DFT results

compound	system	functional	remark	intrinsic switching field from the maximum slope of the energy path, forward [MV/cm]	intrinsic Ec from the steepest slope of the path (backward) [MV/cm]
polar orthorhombic Hf0.5Zr0.5O2 with Ti substituting for 12.5% of the cations	Hf14Zr14Ti4O64 SQS (one configuration), (111) film strained biaxially by -2%, collective polarization reversal with role reversal of polar and spacer layers	r2SCAN+rVV10	this method missed its lab check; real films switch at far lower fields	9.6	9.9
wurtzite GaN with Mg on 8.33% of the cation sites and Ti on 8.33% of the cation sites	(0001) film at -2% biaxial strain, one quasi-random Ga40Mg4Ti4N48 cell, uniform polarization reversal through the layered hexagonal structure	DFT (PBEsol)	the same calculation in r2SCAN+rVV10 missed its lab check; real films switch at far lower fields	42.4	40.1